Calculated properties

interstitial H near the interface of Hf0.5Zr0.5O2/SiO2 on Si(001), 3.1 Å into the amorphous Hf0.5Zr0.5O2 from interface 2, the first interface of SiO2 with Hf0.5Zr0.5O2, bonded to 1 O at charge +1, bonded to 2 Hf + 1 Zr at charge -1 | TASK (remark: one site in one model; shallow levels aren't counted) | stable charge state at the Si VBM 1 e | equilibrium charge state at EF = EC in Si -1 e
near-interface La_Si in the Si4O5N2/Si(001) system, at a depth of 1.5 Å in amorphous Si4O5N2 from interface 2, with 1 N and 3 O nearest neighbors | TASK (remark: one site in one model; shallow levels aren't counted) | stable charge state at the Si VBM 0.00 e | equilibrium charge state at EF = EC in Si -1 e
interstitial H near the interface of HfSiO4 on Si(001), 0.1 Å into the Si from interface 2, the lower (001) face of Si against HfSiO4, bonded to 1 O at charge +1, bonded to 1 Si at charge -1 | TASK (remark: one site in one model; shallow levels aren't counted; its rebonding leaves an atom further out short of a bond) | stable charge state at the Si VBM 1 e | equilibrium charge state at EF = EC in Si -1 e
near-interface N_Si in the Si2N2O/Si(001) system, 3.9 Å on the silicon side of interface no. 1 | HISS (remark: one site in one model; shallow levels aren't counted) | stable charge state at the Si VBM 0.00 e | equilibrium charge state at EF = EC in Si -1 e
an N vacancy with added O near the interface of Si3N4 on Si(001), 2.1 Å into the amorphous Si3N4 from interface 1 | HISS (remark: one site in one model; shallow levels aren't counted; includes a wider rearrangement of the stack; the defect moves or rebonds away from this site) | stable charge state at the Si VBM 1 e | equilibrium charge state at EF = EC in Si -1 e
Si dangling bond (backed by two O and one Si) with Al in place of the Si near the interface of SiO2 on Si(001) (model 2), z = 0.9 Å into amorphous SiO2, with z = 0 at interface 1 | r2SCAN (remark: one site in one model; shallow levels aren't counted; the defect moves or rebonds away from this site; the carrier is trapped on other atoms nearby) | stable charge state at the Si VBM 0.00 e | equilibrium charge state at EF = EC in Si -1 e
near-interface Si vacancy in Al2O3/Si(001), 1.8 Å into the Si from interface 2, the lower (001) face of Si against Al2O3, at a site bonded to 4 Si | TASK (remark: one site in one model; shallow levels aren't counted; a nearby site is lower; a lower state of another sort isn't counted; the defect moves or rebonds away from this site; includes a wider rearrangement of the stack; the carrier is trapped on other atoms nearby) | stable charge state at the Si VBM 0.00 e | equilibrium charge state at EF = EC in Si -2 e
interstitial H near the interfaces of ZrO2 over SiO2 on Si(001), 2.7 Å on the a-SiO2 side of interface 3, the second one between SiO2 and ZrO2, +1 state bonded to 1 O, -1 state bonded to 1 Si | TASK (remark: one site in one model; shallow levels aren't counted) | stable charge state at the Si VBM 1 e | equilibrium charge state at EF = EC in Si -1 e